Computed values

Compound; Space group; Case; Theory; Remark; Result
diantimony trisulfide; -; neutral vacant S site (site 2 of 3) in a sheet, 30 atoms per supercell; GGA-PBEsol; -; "out-of-plane distance between the outermost atoms 3.025 angstrom; average outward relaxation of the first-neighbor shell around the defect -0.139 angstrom; maximum host-atom displacement Δr_max 0.560 angstrom"
VPt3S2Se6; -; Rh-for-Pt substitution (site 3 of 3) in a sheet, 16.7% Rh-doped; HSE; -; "out-of-plane distance between the outermost atoms 3.131 angstrom; average distance from the dopant site to its 6 nearest neighbors 2.453 angstrom; per-atom area change ΔA/A_0 -0.853 %"
BiSb3SeTe5; -; neutral Sb vacancy (site 3 of 3) in a sheet, 20-atom cell; GGA-PBEsol; -; "out-of-plane distance between the outermost atoms 7.420 angstrom; average outward relaxation of the first-neighbor shell around the defect -0.474 angstrom; maximum host-atom displacement Δr_max 2.392 angstrom"
TiSn4S5Se5; -; neutral vacant Se site (site 4 of 5) in a sheet, 30 atoms per supercell; HSE; -; "out-of-plane distance between the outermost atoms 3.496 angstrom; average outward relaxation of the first-neighbor shell around the defect 0.124 angstrom; maximum host-atom displacement Δr_max 0.613 angstrom"
CoAlCl6; -; Ge-for-Co substitution in a sheet, on 1 of 4 sublattice sites; r²SCAN; -; "out-of-plane distance between the outermost atoms 2.731 angstrom; average distance from the dopant site to its 6 nearest neighbors 2.311 angstrom"
barium magnesium tetrafluoride; -; (010)-oriented film, about 7 Å thick, with hydrogen in place of the outermost fluorine; GGA-PBEsol; -; "out-of-plane distance between the outermost atoms 5.173 angstrom; first-neighbor distance from a substitutional site to the film's host atoms 1.870 angstrom"
Bi4Sb2S2Te7; -; Cd-for-Bi substitution (site 2 of 4) in a sheet, 12.5% Cd-doped; r²SCAN; -; "out-of-plane distance between the outermost atoms 7.692 angstrom; average distance from the dopant site to its 6 nearest neighbors 2.989 angstrom; per-atom area change ΔA/A_0 -0.196 %"
NbS2H; R3m, No. 160; 2D form, 3 layers thick; HSE06+D3; -; "out-of-plane distance between the outermost atoms 15.90 angstrom; average interlayer distance d 6.329 angstrom"
H2P2ZrO6; P-3, No. 147; 2D form, thickness 1 layer; r2SCAN+D3(BJ); -; "out-of-plane distance between the outermost atoms 6.062 angstrom; cell parameter a 5.357 angstrom"
scandium oxide bromide; Pmmn, No. 59; 2D form, 3 layers thick; r2SCAN+D3(BJ); doubtful: the cell may not be fully relaxed; "out-of-plane distance between the outermost atoms 23.08 angstrom; average interlayer distance d 8.642 angstrom"
palladium(II) selenite; -; neutral vacant Pd site in a sheet, 40 atoms per supercell; r²SCAN; -; "out-of-plane distance between the outermost atoms 4.684 angstrom; average outward relaxation of the first-neighbor shell around the defect 0.166 angstrom; maximum host-atom displacement Δr_max 0.393 angstrom"
HfSHBr; R3m, No. 160; 2D form, 2 layers thick; HSE06+D3; -; "out-of-plane distance between the outermost atoms 10.34 angstrom; average interlayer distance d 6.849 angstrom"
ZrWMoS6; -; neutral Mo antisite on the S site (next to 2 Mo and 1 W) in a sheet, 27 atoms per supercell; r²SCAN; -; "out-of-plane distance between the outermost atoms 3.350 angstrom; average outward relaxation of the first-neighbor shell around the defect 0.073 angstrom; maximum host-atom displacement Δr_max 0.227 angstrom"
LiH2N; -; neutral vacant H site in a sheet, 48 atoms per supercell; r²SCAN; -; "out-of-plane distance between the outermost atoms 3.698 angstrom; average outward relaxation of the first-neighbor shell around the defect 0.058 angstrom; maximum host-atom displacement Δr_max 0.818 angstrom"
AuInTe2; -; neutral Te-on-In antisite in a sheet, 32-atom cell; HSE; -; "out-of-plane distance between the outermost atoms 3.784 angstrom; average outward relaxation of the first-neighbor shell around the defect 0.167 angstrom; maximum host-atom displacement Δr_max 0.476 angstrom"
strontium dithionate; -; Cl-for-S substitution in a sheet, 7.14% Cl-doped; HSE; -; "out-of-plane distance between the outermost atoms 3.643 angstrom; average distance from the dopant site to its 3 nearest neighbors 1.473 angstrom; per-atom area change ΔA/A_0 -1.284 %"
HfSe3; -; neutral Hf vacancy in a sheet, 32-atom cell; r²SCAN; -; "out-of-plane distance between the outermost atoms 6.554 angstrom; average outward relaxation of the first-neighbor shell around the defect 0.299 angstrom; maximum host-atom displacement Δr_max 0.669 angstrom"
cadmium dichloride; -; neutral vacant Cl site in a sheet, 36 atoms per supercell; r²SCAN; -; "out-of-plane distance between the outermost atoms 3.036 angstrom; average outward relaxation of the first-neighbor shell around the defect -0.096 angstrom; maximum host-atom displacement Δr_max 0.173 angstrom"
Sn3S4Se2; -; As substituting for Se in a sheet, 16.7% As; r²SCAN; -; "out-of-plane distance between the outermost atoms 3.435 angstrom; average distance from the dopant site to its 3 nearest neighbors 2.710 angstrom; per-atom area change ΔA/A_0 -0.655 %"
dibismuth tritelluride; -; neutral vacant Bi site (6-fold site) in a sheet, 30 atoms per supercell; r²SCAN; -; "out-of-plane distance between the outermost atoms 6.558 angstrom; average outward relaxation of the first-neighbor shell around the defect -0.481 angstrom; maximum host-atom displacement Δr_max 2.593 angstrom"
W2SnS4Se2; -; neutral Sn antisite on the Se site (8-fold site) in a sheet, 27 atoms per supercell; GGA-PBEsol; -; "out-of-plane distance between the outermost atoms 4.045 angstrom; average outward relaxation of the first-neighbor shell around the defect -0.056 angstrom; maximum host-atom displacement Δr_max 0.616 angstrom"
TlCuSe; P4/nmm, No. 129; 2D form, thickness 1 layer; r2SCAN+rVV10; doubtful: two programs disagree under rev-vdW-DF2; "out-of-plane distance between the outermost atoms 5.942 angstrom; cell parameter a 3.960 angstrom"
SiBiTe3; -; neutral Si antisite on the Bi site in a sheet, 30 atoms per supercell; r²SCAN; -; "out-of-plane distance between the outermost atoms 3.998 angstrom; average outward relaxation of the first-neighbor shell around the defect -0.260 angstrom; maximum host-atom displacement Δr_max 0.261 angstrom"
LaOAt; -; neutral vacant At site in a sheet, 24 atoms per supercell; r²SCAN; -; "out-of-plane distance between the outermost atoms 6.407 angstrom; average outward relaxation of the first-neighbor shell around the defect 0.003 angstrom; maximum host-atom displacement Δr_max 0.035 angstrom"
Hf2PtS3Se3; -; neutral vacant S site (site 2 of 3) in a sheet, 27 atoms per supercell; HSE; -; "out-of-plane distance between the outermost atoms 3.371 angstrom; average outward relaxation of the first-neighbor shell around the defect 0.137 angstrom; maximum host-atom displacement Δr_max 0.254 angstrom"
YFBr2; -; neutral Y vacancy in a sheet, 36-atom cell; HSE; -; "out-of-plane distance between the outermost atoms 4.023 angstrom; average outward relaxation of the first-neighbor shell around the defect 0.140 angstrom; maximum host-atom displacement Δr_max 0.724 angstrom"
VSe2H; R3m, No. 160; 2D form, 5 layers thick; r2SCAN+D3(BJ); -; "out-of-plane distance between the outermost atoms 29.65 angstrom; average interlayer distance d 6.573 angstrom"
GeTiTe3; -; neutral vacant Te site in a sheet, 30 atoms per supercell; r²SCAN; -; "out-of-plane distance between the outermost atoms 3.780 angstrom; average outward relaxation of the first-neighbor shell around the defect 0.066 angstrom; maximum host-atom displacement Δr_max 0.688 angstrom"
PdGeS3; -; Fe substituting for Pd in a sheet, 1 in 4; GGA-PBEsol; doubtful: the cells may differ in a second way, such as a distortion that only some of them made, so their differences needn't come from the stated change; "out-of-plane distance between the outermost atoms 8.069 angstrom; per-atom area change ΔA/A_0 -1.641 %"
GaAlSe3; -; neutral vacant Ga site in a sheet, 30 atoms per supercell; r²SCAN; -; "out-of-plane distance between the outermost atoms 8.960 angstrom; average outward relaxation of the first-neighbor shell around the defect -0.047 angstrom; maximum host-atom displacement Δr_max 2.171 angstrom"
TaNbAgS4; -; neutral vacant Nb site in a sheet, 28 atoms per supercell; r²SCAN; -; "out-of-plane distance between the outermost atoms 10.43 angstrom; average outward relaxation of the first-neighbor shell around the defect 0.004 angstrom; maximum host-atom displacement Δr_max 0.202 angstrom"
InSnSe3; -; neutral Sn antisite on the Se site in a sheet, 30 atoms per supercell; r²SCAN; -; "out-of-plane distance between the outermost atoms 4.641 angstrom; average outward relaxation of the first-neighbor shell around the defect 0.197 angstrom; maximum host-atom displacement Δr_max 0.975 angstrom"